| Crystal | Symmetry | System | Functional | IP [eV] |
|---|---|---|---|---|
| Cs3Rb2CuSb2 | R-3m | (11-20) surface, 12.5 Å film | WC | 2.21 |
| ZnGeN₂ (112̄0) surface | R3m, rhombohedral | 9.6 Å film | HSE06 hybrid DFT | 6.00 |